With r2SCAN meta-GGA, we obtain for the (0 0 1) MnAl₂Si surface (#136) (without spin polarization) (remark: may be polar) a surface energy per unit area of 1.97 J/m². With r2SCAN meta-GGA, we obtain for the (20-1) surface of La5Au2 (C2/c) a surface energy per unit area of 0.86 J/m². With r2SCAN meta-GGA, we obtain for Tb₃GaO₆ (#36) a formation energy of -3.46 eV atom⁻¹. With r2SCAN meta-GGA, we obtain for Ni₃Se₈ (#148) (remark: the magnetic order is undecided) a maximum magnetic moment on an individual atom of 1.01 μB, a Js of 0.05 T, an absolute value of the spin polarization at EF of 40 % and a magnetic energy difference ΔE = E_other − EFM (lowest-energy other order) of -45 meV per magnetic atom. Calculations on Hf₂CuGe₂ (#12) with r2SCAN meta-GGA yield a min. mode Gruneisen parameter at Γ (wavenumbers over 50 cm⁻¹) of 1.48, a mode Grüneisen parameter of the highest-frequency zone-center phonon of 1.93, a frequency shift per unit pressure of the highest Gamma-point phonon of 3.52 cm⁻¹ per GPa, a maximum zone-center phonon frequency without the nonanalytic correction of 269 cm-1, a pressure slope dν/dP of the highest-wavenumber Raman band of 3.52 cm⁻¹ per GPa and a hydrostatic bulk modulus of 148 GPa. With HSE06 hybrid DFT, we obtain for alpha-P₄S₄ a computed band gap Eg of 2.93 eV. Calculations on MgPd₇Au₄ (#2) with r2SCAN, with independent particles yield a 193 nm k value of the film of 1.39 and a n (film, λ = 193 nm) of 1.31. With r2SCAN meta-GGA, we obtain for CsSbS₂ (#14) a theoretical density of 3.92 g/cm³, an energy above the convex hull of competing phases of -22 meV/atom and a cohesive energy of 3.16 eV atom⁻¹. Calculations on the (0001) SrMg₂P₂ surface (#164) with r2SCAN meta-GGA yield a surface energy per unit area of 0.78 J/m². With r2SCAN meta-GGA, we obtain for the (101̄0) RaAl(BO₃)F₂ surface (#190) a surface energy per unit area of 0.83 J/m². With Meep, on r2SCAN, we obtain for MnPt₁₂In₃ (#123) an extinction ratio of the wire-grid polariser at a wavelength of 248 nm of 21.5 dB and a 248 nm transmittance as a wire-grid polarizer of 43 %. Calculations on TbMn₄Si₂ (#65) with r2SCAN+DMFT at 600 K with a fixed double counting (remark: 4f levels left out) yield a T_vis of a 10 nm metal film from DMFT of 22 %, a PM-phase bandgap Eg in the DMFT calculation of optical spectra of 0.0 eV, a ratio of DMFT to DFT optical spectral weight up to 0.5 eV of 82 %, a DMFT-calculated linear absorption coefficient for 5000 nm light of 22.2 per μm, a reflectivity at 5000 nm (DMFT) of 80 % and a DMFT solar absorptance of a flat surface of 40 %. With HSE06 hybrid DFT, we obtain for SrAl₁₂O₁₉ (#186) a computed Eg (direct) of 6.54 eV and a bandgap calculated with spin–orbit coupling (SOC) of 6.54 eV. When SrAl12O19 (magnetoplumbite, P63/mmc) is measured, the band gap is 7.6 eV (approximate). Calculations on monazite-type BiPO₄ (#14) (temperature: 300) with Boltzmann equation in the hybrid HSE06 yield a direction-averaged lattice thermal conductivity κ_lat at 300 K from the HSE06 phonon BTE of 1.22 W/(m K), a lowest directional lattice thermal conductivity at 300 K from the Boltzmann transport equation with HSE06 of 1.02 W/(m K), a lattice thermal conductivity anisotropy ratio κ_max/κ_min at 300 K (BTE, HSE06) of 1.49, a phonon ⟨Γ/ω⟩ at 300 K (HSE06, BTE) of 5.56 % and a κC/(κP + κC) at 300 K (phonon BTE, HSE06) of 36.65 %. Calculations on alpha-Ag₃VO₄ with HSE06 hybrid DFT yield a computed Eg (direct) of 2.42 eV. Calculations on Co2ZrAl (Fm-3m) with r2SCAN, for the best-conducting or the mean polarisation (remark: above a zero of ε1 at 1.07 eV that is too damped to count) yield a lowest plasmon energy (best-conducting or mean polarization) of 16.03 eV. With HSE06 hybrid DFT, we obtain for scheelite-type AgTcO₄ (#88) a formation energy of -1.04 eV atom⁻¹. Calculations on ordered Mg₀.₅Hg₀.₅O (#166) with HSEsol yield an average volume per atom of 13.0 Å3/atom. Calculations on CaBi2Te4 (R-3m) with vdW-DF3-opt2 yield a theoretical density of 6.75 g/cm³ and an energy above the convex hull of competing phases of 24 meV/atom. Calculations on monoclinic HfO₂ with r2SCAN, quasi-harmonic to first order yield an axial thermal expansivity (1/c)(dc/dT) at 300 K from the r2SCAN meta-GGA of 9.0 ×10⁻⁶ K⁻¹. In the lab, it shows a linear thermal expansion coefficient of 6.45 10⁻⁶/K (monoclinic, 298 to 1973 K). Calculations on Al2Ir2O7 (I-4m2) with r2SCAN meta-GGA yield a theoretical density of 8.40 g/cm³, an energy above the convex hull of competing phases of 443 meV/atom, a cohesive energy of 5.33 eV atom⁻¹ and a DOS(EF) of 0.12 per eV per atom. With r2SCAN+U, with HSE06's ε∞, we obtain for NiGeO₃ (#148) a maximum zone-center phonon frequency with LO-TO splitting of 728 cm-1. Calculations on the (1 1 0) sillenite-type Bi₁₂GeO₂₀ surface with r2SCAN meta-GGA yield a surface energy per unit area of 0.56 J/m². With HSE06 hybrid DFT, we obtain for Zn₂Si₂BiAs₃ (#5) a computed Eg (direct) of 1.08 eV, a theoretical density of 5.46 g/cm³ and an energy above the convex hull of competing phases of 83 meV/atom. With HSE06 hybrid DFT, we obtain for NaScTe2 (R-3m) a magnetic moment of 0.00 Bohr magnetons per atom. Calculations on RbZn₄P₃ (#123) with QSGW with the vertex yield a vertex-corrected QSGW band gap of 1.26 eV and a smallest direct gap in vertex-corrected quasiparticle self-consistent GW of 1.26 eV. Calculations on Ag₂HgSnTeSe₃ (#8) with HSE06 hybrid DFT yield a computed band gap Eg of 0.26 eV. Calculations on Na3HfNbSi3O12 (Cc) with DD-r2SCANH with spin-orbit coupling yield a minimum direct energy gap less the fundamental gap with the dielectric-dependent hybrid DD-r²SCANH of 0.01 eV. With r2SCAN meta-GGA, we obtain for La₅Ir₂O₁₂ (#12) a modulus of rigidity (G) of 54 GPa and a Young's modulus of elasticity of 145 GPa. Calculations on the (213̄0) Nb₂PdAl₃ surface (#194) with r2SCAN meta-GGA yield a surface energy per unit area of 2.24 J/m². With Meep, on r2SCAN, we obtain for Tc₂MnSi (#225) an extinction ratio of the wire-grid polariser at a wavelength of 365 nm of 38.2 dB and a 365 nm transmittance as a wire-grid polarizer of 67 %. Calculations on Ti₆IrGa (#200) with r2SCAN meta-GGA yield a formation energy of -0.47 eV atom⁻¹.